Computed values

Within PBEsol, a (100) slab of EuFCl (P4/nmm) (film thickness 4.0 Å) is found to have a calculated energy band gap of 0.65 eV. Within r2SCAN, Ga_Fe in rhombohedral bismuth iron oxide (substituted fraction x = 1/8) is found to have a cell parameter a of 5.573 Å, a lattice parameter c of 13.87 Å, an average of the 6 shortest interatomic distances from the doping site of 2.011 Å and a relative change in volume per atom of -0.155 %. CuAg3Al3 (R3) was studied in PBEsol, where its transverse sound velocity vt of the polycrystalline aggregate equals 2.126 km s⁻¹ and its Debye temperature ΘD from the average sound velocity equals 287.2 K. Within r2SCAN+SOC, C15 GdIr₂ is found to have a mean density of states in a window of roughly ±0.4 eV centred on EF of 0.720 states/eV per atom, a highest spin magnetic moment among all atomic sites of 6.809 μB and a maximum magnitude of the site-projected orbital moment of 0.052 μB. Cu₃Al₅ (C2/m) was studied in PBEsol, where its heat of formation equals -0.11 eV per atom. Within r2SCAN, Inᵢ⁰ in In₃Ga₄AlN₈ (Pm) (cell size N_atoms = 32) (remark: doubtful: the result may have an error that comes from the set-up or the analysis) is found to have a maximum host-atom displacement of 4.309 Å. Se_S (site 4 of 5) in Hf₂TaS₅Te (P3m1) (substituted fraction x = 1/20) was studied in TASK, where its mean density of states in a window of roughly ±0.4 eV centred on EF equals 0.290 states/eV per atom. A (101̄1) slab of Ta₂Nb₂C₃ (R3̄m) (film thickness 10.7 Å) was studied in HSE06 (remark: doubtful: the cells may differ in a second way, such as a distortion that only some of them made, so their differences needn't come from the stated change), where its work function Φ equals 4.47 eV.